Simulation summary

polar orthorhombic Hf₀.₅Zr₀.₅O₂ (space group 29) with a cation-site Sn fraction of 6.25%, epitaxially strained to the (111) plane of the polar phase at 0% biaxial strain, in its own lowest-energy orientation, single Hf₁₅Zr₁₅Sn₂O₆₄ SQS by r2SCAN+rVV10 -> effective coordination number of Sn 6.5, mean bond length of Sn 2.114 Å, effective coordination number of Hf 6.8, mean bond length of Hf 2.132 Å, effective coordination number of Zr 6.8, mean bond length of Zr 2.145 Å